Calculated properties

cell of 16 MgO formula units in the NaCl structure with 4 Ba substituting for Mg, one SQS supercell relaxed to zero stress, P1 symmetry, pseudocubic a ≤ b ≤ c by r²SCAN+rVV10 (remark: not checked against measurements; the rock-salt cell is probably only metastable; the rock-salt cell is partly reconstructed; includes local shifts around the defects) -> mean polar displacement of Mg along a 0.081 Å, mean polar displacement of Mg along b 0.260 Å, mean polar displacement of Mg along c 0.213 Å